When CN in No. 58 (P = 8 GPa) is calculated with r²SCAN, the theoretical smallest direct gap is 5.076 eV. We ran HSEsol on SrCaTe4 in No. 125 (+1.6% [110] uniaxial strain, lateral dimensions fixed) and found that its theoretical smallest direct gap is 1.685 eV.